tetragonal Ba₂MgPt₄Ge₃ in P4̄m2 was studied in r2SCAN, where its zz component of the Ba electric-field-gradient tensor in its principal axis system equals -4.16 ×10²¹ V/m², its η of the EFG at Ba equals 0.06, its magnitude of C_Q(Ba) equals 23.7 MHz, its highest Ba NQR frequency equals 11.9 MHz, its zz component of the Mg electric-field-gradient tensor in its principal axis system equals 1.05 ×10²¹ V/m² and its η of the EFG at Mg equals 0.00.
Within GW (G0W0@r2SCAN), CsAlH4 in Pnma is found to have a calculated direct band gap of 8.23 eV, a Z factor at the valence band edge of 0.79, a quasiparticle weight at the conduction band minimum of 0.85, a calculated SOC-corrected band gap of 8.17 eV and a calculated direct band gap with SOC of 8.23 eV.
trigonal CsCd₂F₆ in P3̄1m was studied in r2SCAN, where its plasma energy equals 0.34 eV, its v_F,rms equals 0.47 ×10⁵ m/s, its electrical resistivity times electron MFP equals 217 ×10⁻¹⁶ Ω m², its smallest principal plasma frequency equals 0.11 eV, its maximum plasma frequency equals 0.41 eV and its resistivity scaling figure of merit ρλ for the best axis equals 150 ×10⁻¹⁶ Ω m².
orthorhombic C₁₂H₁₈F₄O₆ in P2₁2₁2 was studied in r2SCAN+rVV10 shifted to the HSE06 gap, where its direct absorption edge (α = 1 μm⁻¹) equals 7.08 eV, its calculated onset–gap separation (E_onset − E_gap) equals 0.04 eV, its direct absorption edge (α = 10 μm⁻¹) equals 7.42 eV, its α_direct at λ = 589 nm equals 0.00 per μm and its η_max of an ideal 0.5 μm thick solar cell (direct transitions only) equals 0.0 %.